First-principles data

HSE06 ΔSCF on r2SCAN+rVV10 geometries run on OH-terminated m-ZrO2(-111) (4.5 bridging OH nm⁻²), surface Zr atom (bonded to 6 O, and to N of the adsorbate; 1.5 Å below the adsorbate-free surface's top heavy atom) beside intact adsorbed NMe3, surface coverage 0.75 nm⁻² (remark: its lab check passed, but had no case like this; less sure for a transition metal in a compound) finished: core-level Zr 3d5/2 binding-energy shift (relative to the substrate's own line) = -0.20 eV